Computed values

BiMnNbO5 (P-1)
functional: r2SCAN+U
mean atomic volume: 15 Å3/atom

tetragonal Ta5Mn4Ru (P4/mmm)
functional: r2SCAN
mean atomic volume: 14 Å3/atom

cubic Sr2NiZrO6 (Fm-3m)
functional: r2SCAN+U
mean atomic volume: 12 Å3/atom

Y6IrBi2 (P-62m)
functional: r2SCAN+rVV10
mean atomic volume: 28 Å3/atom

monoclinic CsRuSe2 (C2/c)
functional: r2SCAN+rVV10
mean atomic volume: 31 Å3/atom

orthorhombic CaNi2PH (Cmcm)
functional: r2SCAN
mean atomic volume: 12 Å3/atom

orthorhombic Sr2YCu2NiO7 (Ima2)
functional: r2SCAN+U
mean atomic volume: 13 Å3/atom

tetragonal Y4PdAg3 (P4/mmm)
functional: r2SCAN
mean atomic volume: 23 Å3/atom